| Formula | Symmetry | System | Functional | Result | experiment |
|---|---|---|---|---|---|
| In<sub>8</sub>Ga<sub>7</sub>Al<sub>16</sub>IrO<sub>48</sub> | P1 | - | HSE06 | formation energy per atom -2.33 eV/atom | - |
| Mg27Te17Se6S4 | F-43m | - | r²SCAN+rVV10 | shear elastic modulus 15 GPa; modulus of elasticity in tension 39 GPa | - |
| SrSc<sub>18</sub>Hf<sub>5</sub>N<sub>24</sub> | I4/mmm | - | r²SCAN | computed bandgap energy 0.00 eV | - |
| anti-CdCl2-type diyttrium carbide | - | - | r²SCAN+D4 | maximum magnetic moment on an individual atom 0.02 μB; saturation magnetization 0.05 T; magnitude of the spin polarisation P at the Fermi energy 5 % | - |
| Sc<sub>2</sub>ZrN<sub>3</sub> | I4/mmm | - | r²SCAN | shear elastic modulus 176 GPa; modulus of elasticity in tension 422 GPa | - |
| Ba2ThZrO6 | P21/c | neutral O vacancy | HSE06 | total magnetic moment change ΔM upon vacancy formation 0.00 μB | - |
| In<sub>2</sub>Se<sub>2</sub>S | P3m1 | - | r²SCAN+rVV10 | net spin moment 0.00 μB/atom | - |
| Ti<sub>7</sub>Al<sub>3</sub>B<sub>20</sub> | Pmmm | - | r²SCAN | net spin moment 0.00 μB/atom | - |
| tin diselenide (SnSe<sub>2</sub>) | Pca2<sub>1</sub> | - | HSE06 | computed bandgap energy 2.05 eV | SnSe2 (P-3m1): band gap = 1.0 eV (n-type) |
| KSc2ThTe2 | P4/mmm | (001) surface, another cut | r²SCAN | specific surface energy 0.46 J m⁻² | - |
| Cu<sub>2</sub>Mg<sub>22</sub>MnO<sub>28</sub> | C2/m | - | r²SCAN+U | shear elastic modulus 109 GPa; modulus of elasticity in tension 263 GPa | - |
| MgZn<sub>4</sub>TeO<sub>8</sub> | P4<sub>3</sub>2<sub>1</sub>2 | - | HSE06 | net spin moment 0.00 μB/atom | - |
| gadolinium sesquisulfide (Gd<sub>2</sub>S<sub>3</sub>) | Pnma | - | r²SCAN, for its lowest face | surface formation energy per unit area 0.49 J m⁻²; E<sub>vac</sub> − E<sub>VBM</sub> for this surface 6.37 eV | - |
| CsTi<sub>2</sub>Ir<sub>8</sub>Sb<sub>2</sub> | P4/mmm | - | r²SCAN | Wulff shape elongation 1; flatness of the equilibrium crystal shape 6.44; Wulff area fraction of the main facet family 75 %; average surface energy of the equilibrium crystal shape 0.59 J m⁻²; energy of formation for a particle 5 nanometres in size -0.414 eV/atom; sphericity of the equilibrium crystal shape 0.56 | - |
| K2GeAs2 | Ibam | - | r²SCAN | bulk modulus 23 GPa | - |
| In(SeO<sub>4</sub>)(OH) | P2<sub>1</sub>2<sub>1</sub>2<sub>1</sub> | (010) slab | HSE06, as a correction to r²SCAN+rVV10 | IP (HSE06) 9.44 eV; E<sub>vac</sub> − E<sub>CBM</sub> (HSE06, most stable face) 4.79 eV | - |